{"formula": "Cs2RbIrCl6", "sg": "Fm-3m, cubic", "xc": "HSE06", "heat of formation [eV/atom]": -1.6}
{"formula": "Ga2SiO5", "sg": "Pnnm", "xc": "PBEsol", "heat of formation [eV/atom]": -2.3}